Simulation summary

* Cs3RbPd2H4 in Amm2: r²SCAN volume 26.3 A^3/atom
* Ir3RhP8 in P1: SevenNet-l3i5 (machine-learned potential) volume 15.4 A^3/atom
* BaAl2S4 in I422: r²SCAN+D4 volume 25.3 A^3/atom
* NiGe2 in Fm-3m: MACE-MPA-0 (machine-learned potential) volume 16.1 A^3/atom
* La4PtNi3 in Pmm2: r²SCAN volume 23.4 A^3/atom
* Pt2AuCu3Pd2 in Fmmm: r²SCAN volume 14.2 A^3/atom
* Ba2EuCu6Al3 in C2/m: HISS volume 22.7 A^3/atom
* In3Al2P3Sb2 in Imm2: r²SCAN volume 26.9 A^3/atom